DFT results

ZnW12C11 [P-6m2, #187]
functional: DFT-r2SCAN
magnetic moment per atom: 0.00 μ_B/atom

Na3CsO2 [C2/m, #12]
functional: DFT-HSE06
computed minimum direct energy gap: 2.74 eV